DFT results

formula	symmetry	case	theory	relative coherence contribution to the lattice thermal conductivity at 600 K (BTE, machine-learned potential) [%]	four-phonon scattering fraction for heat-carrying phonons at 600 K (BTE, MLIP) [%]	MLIP-BTE mean free path Λ50 at 50% thermal conductivity accumulation at 600 K [nm]
fergusonite YNbO4	C2/c	temperature: 600	Boltzmann equation in PET-MAD, on a structure that the potential relaxed and DFT didn't	25	13	4.8